Computed values

r²SCAN gives Ce3MgAlS7 [P63] (at 600 K) a size of cubic forces relative to harmonic forces in per cent for classical thermal motion of 25, a four-phonon percentage of the total scattering rate of heat-carrying phonons of 9 and a wave-like tunneling share of κL in percent of 28. r2SCAN+U predicts that trirutile V2WO6 (at 600 K) has a size of cubic forces relative to harmonic forces in per cent for classical thermal motion of 22, a four-phonon percentage of the total scattering rate of heat-carrying phonons of 9 and a wave-like tunneling share of κL in percent of 17. r²SCAN gives spinel Si3N4 (at 300 K) a size of cubic forces relative to harmonic forces in per cent for classical thermal motion of 9, a four-phonon percentage of the total scattering rate of heat-carrying phonons of 1 and a wave-like tunneling share of κL in percent of 1. r2SCAN+U predicts that MgNi2O3 [Immm] (at 300 K) has a size of cubic forces relative to harmonic forces in per cent for classical thermal motion of 16, a four-phonon percentage of the total scattering rate of heat-carrying phonons of 6 and a wave-like tunneling share of κL in percent of 1. r2SCAN+rVV10 gives BiMgO2F [P4mm] (at 300 K) a size of cubic forces relative to harmonic forces in per cent for classical thermal motion of 15, a four-phonon percentage of the total scattering rate of heat-carrying phonons of 14 and a wave-like tunneling share of κL in percent of 3. r²SCAN gives ZrS2 [Fd-3m] (at 600 K) a size of cubic forces relative to harmonic forces in per cent for classical thermal motion of 25, a four-phonon percentage of the total scattering rate of heat-carrying phonons of 13 and a wave-like tunneling share of κL in percent of 17. r²SCAN gives ordered ZnTe0.2Se0.8 [R3m] (at 300 K) a size of cubic forces relative to harmonic forces in per cent for classical thermal motion of 22, a four-phonon percentage of the total scattering rate of heat-carrying phonons of 15 and a wave-like tunneling share of κL in percent of 1. r2SCAN+rVV10 predicts that ordered AlSb0.5As0.5 [I-42d] (at 600 K) has a size of cubic forces relative to harmonic forces in per cent for classical thermal motion of 24, a four-phonon percentage of the total scattering rate of heat-carrying phonons of 25 and a wave-like tunneling share of κL in percent of 1.